Calculations on Bi2ZnO6 (P4_2/mnm, No. 136) with r²SCAN yield a magnetic moment of 0.00 μB per atom.
With r²SCAN, we obtain for GeAsSe (Pnna, No. 52) an optical dielectric constant calculated with r2SCAN of 8.71.
Calculations on DyRhGe (Pnma, No. 62) with r²SCAN yield a ρ_calc of 10.07 g/cm^3, an E_compound − E_competing phases of -30 meV atom⁻¹ and a DOS at EF of 0.40 per eV per atom.
Calculations on CaHf4N5 (R-3m, No. 166) with r²SCAN yield a G of 158 GPa and a modulus of elasticity of 387 GPa.